{"compound": "ZnIn5Te8", "space_group": "C2", "system": "neutral In vacancy (V_In) (site 2 of 4), 28-site supercell, all Δμ = 0 relative to the elemental phases", "method": "DFT-LDA", "remark": "doubtful: it includes the strain energy of another functional's geometry", "defect formation energy [eV]": 1.0}
{"compound": "ordered Sc2CS0.5Se0.5", "space_group": "P-6m2", "system": "N at the C position (N_C), on 1 of 8 sublattice sites", "method": "BLYP", "density of states within about 0.4 eV of the Fermi energy [states/eV per atom]": 0.174}
{"compound": "MgTb", "space_group": "Pm-3m", "system": "(110)-oriented surface, slab thickness = 8.0 Å", "method": "LDA (VWN)", "density of states within about 0.2 eV of the Fermi energy [states/eV per atom]": 8.045, "spin polarisation near the Fermi level [%]": -85.95, "largest atomic spin magnetic moment [μB]": 5.858}
{"compound": "LaAuS2", "space_group": "C2/m", "system": "(010)-oriented surface, slab thickness = 6.9 Å", "method": "HSE03", "electron affinity (EA) [eV]": 3.1}
{"compound": "Hf3Zr2TiAg6", "space_group": "Cmm2", "method": "PET-OMat-S (machine-learned potential)", "cell volume per atom [Å³/atom]": 19}
{"compound": "BaFeCoP2", "space_group": "I-4m2", "system": "(100)-oriented surface, slab thickness = 5.6 Å", "method": "DFT (PBEsol)", "magnetization M [μ_B/atom]": 0.2}
{"compound": "Ti3C2O", "space_group": "C2/m", "method": "r2SCAN meta-GGA", "lattice constant a [angstrom]": 5.275, "lattice constant b [angstrom]": 9.125, "unit cell dimension c [angstrom]": 5.298, "mass density [g/cc]": 5.073, "mean nearest-neighbour distance [angstrom]": 2.116, "β angle of the conventional unit cell [°]": 109.5}
{"compound": "Sn3BiTe4", "space_group": "R-3m", "method": "r2SCAN meta-GGA", "cell volume per atom [Å³/atom]": 33}